Q: What does LAK on r2SCAN geometries give for a Zn atom (bonded to 4 O; 3.92 Å from the defect) at interstitial H (charge -1; as H on metal; nearest metals In at 1.8 Å, Zn at 2.7 Å, In at 2.8 Å, Zn at 2.9 Å and Zn at 2.9 Å) in indium zinc oxide (amorphous, 1 In per 5 Zn) (remark: such values missed their lab check; a learned potential made the glass; usually not the lowest form at this charge; includes a lasting rearrangement of the glass)?
A: The C_Q(⁶⁷Zn) is -20.4 MHz.

Task: estimate the LAK on r2SCAN geometries result for a Zn atom (bonded to 4 O; 3.50 Å from the defect) at an O vacancy holding two H (charge +2; as one H on metal and a hydroxyl; the missing O was bonded to 4 Zn; nearest metals Zn at 1.9 Å, Zn at 2.0 Å, Zn at 2.4 Å, Zn at 2.7 Å and Zn at 3.5 Å) in amorphous Ga-Zn oxide (Ga:Zn = 1:5) (remark: such values missed their lab check; a learned potential made the glass; the sign means little, as η is near 1).
Answer: C_Q(⁶⁷Zn) -14.1 MHz